First-principles data

Formula & Symmetry & System & Method & Remark & Highest phonon wavenumber at q = 0 (without LO–TO splitting) [1/cm] \\
\hline
BaTiP2O8 & P-3m1, #164 & - & DFT-HSE06 & without LO-TO splitting & 1225 \\
MgHgZn3S5 & R3m, #160 & - & DFT-PBEsol & without LO-TO splitting & 386 \\
GeAl2ZrO6 & P-3m1, #164 & - & MACE-MPA-0 (machine-learned potential) & doubtful: it relaxed to a cell whose proportions differ from the given one's by over 8%; without LO-TO splitting & 586 \\
K2CoF2Br2 & C2/m & +2% biaxial strain in the (001) plane, other dimensions held & DFT-PBEsol & without LO-TO splitting & 446 \\
CsYBiH & P3m1 & - & DFT-r2SCAN & without LO-TO splitting & 1260 \\
Na2La4Ta2S11O & P1, #1 & at a pressure of 1.5 GPa & DFT-PBEsol & without LO-TO splitting & 614 \\
Mg2AsP7 & P1, #1 & - & DFT-HSE06 & without LO-TO splitting & 495 \\
Zn2AlNO2 & Cmc21, #36 & - & PET-OMat-S (machine-learned potential) & without LO-TO splitting & 756 \\
BaAgSb & P63/mmc & - & DFT-PBEsol & without LO-TO splitting & 150 \\
Sb2S2Se & R-3m & at 1 GPa & rev-vdW-DF2 & without LO-TO splitting & 274 \\
Y4Sn2N & I4/mmm, #139 & - & PET-OMAD-S (machine-learned potential) & without LO-TO splitting & 435 \\
LiAsN2 & I-42d, #122 & - & PET-MAD-S 1.6 (machine-learned potential) & without LO-TO splitting & 841 \\
In2Ga2AlSb5 & R3m, #160 & - & DFT-PBEsol & without LO-TO splitting & 311 \\
CaNiF6 & R-3 & - & DFT-PBEsol & without LO-TO splitting & 625 \\
potassium oxide (K2O) & P42/mnm, #136 & - & DFT-PBEsol & without LO-TO splitting & 271 \\
ZnPbSSe & P-6m2, #187 & - & rVV10 & without LO-TO splitting & 230 \\